First-principles data

At the r2SCAN+rVV10 level, the reaction Si-CH3 + CH3OH → Si-OCH3 + CH4 of one molecule with one Si-CH3 bond in porous organosilicate glass (SiCOH) with two methyl groups to three Si (modelled as Si27C18O45H54) (at one 1.83 Å bond picked as typical, with the attacked Si bonded to 3 O and 1 C, and the leaving C to 3 H and 1 Si at angles of 110°, 110° and 112° to the bond) (remark: the glass is a bond-switching model) shows a zero-point contribution to the precursor-state energy (referenced to the gas-phase molecule and pristine glass) of 0.03 eV, a zero-point energy correction to the transition-state energy relative to the free gas and the empty glass of -0.09 eV and a zero-point contribution to the reaction energy (referenced to the isolated molecule and the empty glass, by-product in the gas phase) of -0.01 eV.